{"formula": "triclinic Pd4Cu5Al", "sg": "P-1", "xc": "r²SCAN", "net magnetic moment [μB/atom]": 0.00}
{"formula": "hexagonal V3SiC2", "sg": "P6_3/mmc", "xc": "PBEsol", "net magnetic moment [μB/atom]": 0.00}
{"formula": "rhombohedral Ca3Y4S8", "sg": "R-3m", "xc": "r²SCAN", "net magnetic moment [μB/atom]": 0.00}
{"formula": "TaNi2Se3", "sg": "P21/m", "xc": "r2SCAN+rVV10", "remark": "the magnetic order is undecided", "net magnetic moment [μB/atom]": 0.00}
{"formula": "rhombohedral Bi3Te4", "sg": "R-3m", "xc": "r2SCAN+D4", "net magnetic moment [μB/atom]": 0.00}
{"formula": "Nb2MoB2", "sg": "P4/mbm", "xc": "PBEsol", "net magnetic moment [μB/atom]": 0.00}
{"formula": "BaPtGa3", "sg": "Cmcm", "xc": "r2SCAN+rVV10", "net magnetic moment [μB/atom]": 0.00}
{"formula": "LiTc3As2", "sg": "C2/m", "xc": "r²SCAN", "net magnetic moment [μB/atom]": 0.00}
{"formula": "Sb2TeSe2", "sg": "R3m", "xc": "optB86b-vdW", "net magnetic moment [μB/atom]": 0.00}
{"formula": "trigonal Pb2Bi2Se5", "sg": "P-3m1", "xc": "HSE06+D3", "net magnetic moment [μB/atom]": 0.00}
{"formula": "monoclinic Nb3Mo7", "sg": "C2/m", "xc": "r²SCAN", "net magnetic moment [μB/atom]": 0.00}
{"formula": "rhombohedral CoSc8Al7F48", "sg": "R-3", "xc": "PBE0", "remark": "the magnetic order is undecided", "net magnetic moment [μB/atom]": 0.06}
{"formula": "double perovskite Ba2MgWO6", "sg": "Fm-3m", "xc": "PBEsol", "net magnetic moment [μB/atom]": 0.00}
{"formula": "GdNiAl4", "sg": "Cmcm", "xc": "r²SCAN", "net magnetic moment [μB/atom]": 0.00}
{"formula": "rhombohedral LaAlO3", "sg": "R-3c", "xc": "HSE06", "net magnetic moment [μB/atom]": 0.00}
{"formula": "tetragonal Fe3CoAl4", "sg": "I4/mmm", "xc": "r²SCAN", "remark": "the magnetic order is undecided", "net magnetic moment [μB/atom]": 0.41}
{"formula": "monoclinic Al2Se2S", "sg": "Cc", "xc": "r²SCAN", "net magnetic moment [μB/atom]": 0.00}
{"formula": "tetragonal CdIn2S4", "sg": "I-4", "xc": "r2SCAN+rVV10", "net magnetic moment [μB/atom]": 0.00}
{"formula": "orthorhombic HfZr2N4", "sg": "Cmcm", "xc": "r2SCANh", "net magnetic moment [μB/atom]": 0.00}
{"formula": "Y2Zr3Si4", "sg": "P21/c", "xc": "r²SCAN", "net magnetic moment [μB/atom]": 0.00}
{"formula": "orthorhombic Pd6Ag5Sb", "sg": "Immm", "xc": "r²SCAN", "net magnetic moment [μB/atom]": 0.00}
{"formula": "m-Li2ZrO3", "xc": "PBE0", "net magnetic moment [μB/atom]": 0.00}
{"formula": "monoclinic Cs2GeO2Se", "sg": "P2_1/c", "xc": "r2SCAN+rVV10", "net magnetic moment [μB/atom]": 0.00}
{"formula": "ZrNb3C", "sg": "Pnma", "xc": "LDA", "net magnetic moment [μB/atom]": 0.00}
{"formula": "tetragonal TiIn23Al8P32", "sg": "P-42m", "xc": "r2SCANh", "remark": "the magnetic order is undecided", "net magnetic moment [μB/atom]": 0.02}
{"formula": "YSc2O4", "sg": "Cmmm", "xc": "r2SCAN+rVV10", "net magnetic moment [μB/atom]": 0.00}
{"formula": "monoclinic Tl5Ag3(P2S6)2", "sg": "C2/c", "xc": "r2SCAN+rVV10", "net magnetic moment [μB/atom]": 0.00}
{"formula": "Rb2Ca2(SO4)3 langbeinite", "xc": "r²SCAN", "net magnetic moment [μB/atom]": 0.00}
{"formula": "LiNiBO3", "sg": "C2/c", "xc": "r2SCAN+U", "net magnetic moment [μB/atom]": 0.00}
{"formula": "rhombohedral Ge3Se4", "sg": "R-3m", "xc": "r2SCAN+rVV10", "net magnetic moment [μB/atom]": 0.00}
{"formula": "orthorhombic KCuIn2Se4", "sg": "Cmcm", "xc": "r2SCAN+rVV10", "net magnetic moment [μB/atom]": 0.00}
{"formula": "orthorhombic NaNb3O6", "sg": "Immm", "xc": "r²SCAN", "net magnetic moment [μB/atom]": 0.00}